Computed values

ordered Zn$_{0.5}$Cd$_{2.5}$BPO$_7$ [P1]; HSE06 (remark: doubtful: it includes the strain energy of another functional's geometry); energy of mixing from Zn3BPO7 and Cd3BPO7 in the Cm structure: 9.588 meV/atom
ordered Zn$_{1.5}$Cd$_{1.5}$BPO$_7$ [P1]; HSE06 (remark: doubtful: it includes the strain energy of another functional's geometry); energy of mixing from Zn3BPO7 and Cd3BPO7 in the Cm structure: 0.124 meV/atom